Computed values

1. cubic Ba₃Ir₄Sn₄ (I-43m, #217): r2SCAN superconducting gap 0.084 meV, London penetration depth 94 nm, coherence length 530 nm, Sommerfeld coefficient with phonon enhancement 25 mJ/(K² mol of formula units), states of both spins at Fermi level 0.65 per eV per atom, plasma energy 2.5 eV